formula	case	functional	remark	result
amorphous InGaZnO4 (cooled at 270 K/ps)	O vacancy holding one H (charge 0; as H on metal; the missing O was bonded to 1 In, 1 Ga and 1 Zn; nearest metals Ga at 1.3 Å, Zn at 2.2 Å, In at 2.3 Å, In at 3.1 Å and Ga at 3.5 Å)	HSE06 on r2SCAN geometries	not checked against measurements; a learned potential made the glass; it may ionize in a larger cell; this form is never the stable one in HSE06	standard deviation of the whole ESR pattern from In, Ga and H hyperfine splittings 73.3 mT; standard deviation of the whole ESR pattern from In, Ga and H hyperfine splittings (without the nucleus that adds most) 30.2 mT; participation ratio of the spin (as a share of a cell of about 170 atoms) 0.038
amorphous In-Zn-O with In:Zn = 1:5	O vacancy with one H 2.7 Å away (charge 0; as H on metal; the missing O was bonded to 1 In and 2 Zn; the metals nearest to the vacant site are In at 1.7 Å, Zn at 2.2 Å, Zn at 2.5 Å, Zn at 2.6 Å and Zn at 3.1 Å)	r²SCAN	not checked against measurements; a learned potential made the glass; this form is never the stable one in HSE06	standard deviation of the whole ESR pattern from In, Ga and H hyperfine splittings 426.4 mT; standard deviation of the whole ESR pattern from In, Ga and H hyperfine splittings (without the nucleus that adds most) 2.6 mT; participation ratio of the spin (as a share of a cell of about 150 atoms) 0.048
amorphous In-Ga-Zn oxide (In:Ga:Zn = 3:1:1)	O vacancy holding one H (charge 0; as H on metal; the missing O was bonded to 2 In and 2 Zn; nearest metals Zn at 1.9 Å, In at 2.3 Å, In at 2.3 Å, Zn at 2.5 Å and Zn at 3.1 Å)	r²SCAN	not checked against measurements; a learned potential made the glass; it may ionize in a larger cell; this form is never the stable one in HSE06	standard deviation of the whole ESR pattern from In, Ga and H hyperfine splittings 463.1 mT; standard deviation of the whole ESR pattern from In, Ga and H hyperfine splittings (without the nucleus that adds most) 27.6 mT; participation ratio of the spin (as a share of a cell of about 170 atoms) 0.047
a-Ga2O3	O vacancy holding one H (charge 0; as H on metal; the missing O was bonded to 3 Ga; nearest metals Ga at 2.0 Å, Ga at 2.1 Å, Ga at 2.1 Å, Ga at 3.0 Å and Ga at 3.2 Å)	HSE06 on r2SCAN geometries	not checked against measurements; a learned potential made the glass; this form is never the stable one in HSE06	standard deviation of the whole ESR pattern from In, Ga and H hyperfine splittings 142.4 mT; standard deviation of the whole ESR pattern from In, Ga and H hyperfine splittings (without the nucleus that adds most) 3.8 mT; participation ratio of the spin (as a share of a cell of about 180 atoms) 0.021
amorphous Ga-Zn oxide (Ga:Zn = 5:1)	O vacancy with one H 2.5 Å away (charge 0; as H on metal; the missing O was bonded to 2 Ga and 1 Zn; the metals nearest to the vacant site are Ga at 1.7 Å, Ga at 1.8 Å, Zn at 2.4 Å, Ga at 2.9 Å and Ga at 3.1 Å)	r²SCAN	not checked against measurements; a learned potential made the glass; this form is never the stable one in HSE06	standard deviation of the whole ESR pattern from In, Ga and H hyperfine splittings 49.9 mT; standard deviation of the whole ESR pattern from In, Ga and H hyperfine splittings (without the nucleus that adds most) 21.1 mT; participation ratio of the spin (as a share of a cell of about 170 atoms) 0.044